{"formula": "WMo2Co2", "sg": "I4mm", "case": "(110) surface, 10.9 Å film", "xc": "EAM (force field)", "surface energy [J/m²]": 2.15}
{"formula": "Fe3Si4(010)", "sg": "C2/m, no. 12", "case": "9.0 Å thick", "xc": "r²SCAN", "surface energy [J/m²]": 1.84}
{"formula": "ZnPdRhFe(110)", "sg": "F-43m, no. 216", "case": "4.2 Å thick", "xc": "PBEsol", "surface energy [J/m²]": 1.86}
{"formula": "RbAgHgTe2", "sg": "C2/m", "case": "(100) surface, 20.6 Å film", "xc": "mBEEF", "remark": "doubtful: it includes the strain energy of another functional's geometry", "surface energy [J/m²]": 0.14}
{"formula": "Sr2MgZnBi4", "sg": "I-4m2", "case": "(100) surface, 11.4 Å film", "xc": "r²SCAN", "surface energy [J/m²]": 0.61}
{"formula": "Mn6V5Ge(010)", "sg": "Cmmm, no. 65", "case": "6.0 Å thick", "xc": "BEEF-vdW", "remark": "doubtful: it includes the strain energy of another functional's geometry", "surface energy [J/m²]": 2.57}
{"formula": "NiFe3Mn(110)", "sg": "I4mm, no. 107", "case": "7.9 Å thick", "xc": "SOGGA", "remark": "doubtful: it includes the strain energy of another functional's geometry", "surface energy [J/m²]": 2.82}
{"formula": "ZrGe2O6", "sg": "P-31m", "case": "(10-11) surface, 12.4 Å film", "xc": "MS0", "remark": "doubtful: it includes the strain energy of another functional's geometry", "surface energy [J/m²]": 1.09}
{"formula": "CdAg2SiS3Te(010)", "sg": "Cm, no. 8", "case": "11.8 Å thick", "xc": "r2SCAN+SOC", "remark": "doubtful: it includes the strain energy of another functional's geometry", "surface energy [J/m²]": 0.36}
{"formula": "AlGa4N2P3(11-20)", "sg": "R3m, no. 160", "case": "7.2 Å thick", "xc": "HSE06", "remark": "doubtful: it includes the strain energy of another functional's geometry", "surface energy [J/m²]": 0.49}
{"formula": "CaCu2GeSe4", "sg": "I-42m", "case": "(100) surface, 12.2 Å film", "xc": "r²SCAN", "surface energy [J/m²]": 0.64}
{"formula": "Ag5Ga4", "sg": "I4/mmm", "case": "(110) surface, 21.0 Å film", "xc": "PBEsol", "remark": "doubtful: the cells may differ in a second way, such as a distortion that only some of them made, so their differences needn't come from the stated change", "surface energy [J/m²]": 0.60}
{"formula": "LaZnAl", "sg": "C2/m", "case": "(110) surface, 3.9 Å film", "xc": "PET-OMat-S (machine-learned potential)", "surface energy [J/m²]": 1.13}
{"formula": "Sr2Nb2O7", "sg": "C2/m", "case": "(110) surface, 5.6 Å film", "xc": "HSE06", "surface energy [J/m²]": 0.56}
{"formula": "VTi4Ge3(101)", "sg": "I4/mcm, no. 140", "case": "4.4 Å thick", "xc": "LDA", "remark": "doubtful: it includes the strain energy of another functional's geometry", "surface energy [J/m²]": 2.14}
{"formula": "IrB3(11-20)", "sg": "P-6m2, no. 187", "case": "8.7 Å thick", "xc": "r²SCAN", "surface energy [J/m²]": 1.98}
{"formula": "LaZn4", "sg": "Cmcm", "case": "(110) surface, 10.6 Å film", "xc": "r²SCAN", "surface energy [J/m²]": 1.05}
{"formula": "TaZn2N3(100)", "sg": "Cmc2_1, no. 36", "case": "9.7 Å thick", "xc": "HSE06", "surface energy [J/m²]": 0.99}
{"formula": "RuRb2I6(111)", "sg": "Fm-3m, no. 225", "case": "6.4 Å thick", "xc": "MACE-MPA-0 (machine-learned potential)", "surface energy [J/m²]": 0.04}
{"formula": "In6Rh4La(001)", "sg": "I-42m, no. 121", "case": "14.9 Å thick", "xc": "PET-MAD-S 1.6 (machine-learned potential)", "surface energy [J/m²]": 1.31}
{"formula": "CdSbO2Cl", "sg": "P21/m", "case": "(010) surface, 10.0 Å film", "xc": "HSE06", "surface energy [J/m²]": 0.44}
{"formula": "CdPb4Te5(100)", "sg": "C2/m, no. 12", "case": "3.9 Å thick", "xc": "PBEsol", "surface energy [J/m²]": 0.38}
{"formula": "IrY2Si2(010)", "sg": "C2/m, no. 12", "case": "8.3 Å thick", "xc": "r²SCAN", "surface energy [J/m²]": 1.76}
{"formula": "Hf2ZrNbN4", "sg": "P-6m2", "case": "(11-20) surface, 7.7 Å film", "xc": "PET-MAD-S 1.6 (machine-learned potential)", "surface energy [J/m²]": 2.75}